r2SCAN+rVV10 gives a surface O atom (bonded to Ga, and to Si of the adsorbate; 0.4 Å above the adsorbate-free surface's top heavy atom) beside the adsorbed product of the step O-H* + Si2Cl6 → O-Si(SiCl3)Cl2* + HCl (SiCl3 = trichlorosilyl) on OH-terminated amorphous InGaZnO4 (6.9 OH nm⁻²) (adsorbed at an areal density of 0.86/nm²) (remark: one small patch, and a learned potential made the glass; the surface is metastable, as it has a lower form; the product may have lower forms) an O-Ga bond distance of 1.81 angstrom and a bond length between surface O and adsorbate Si of 1.59 angstrom.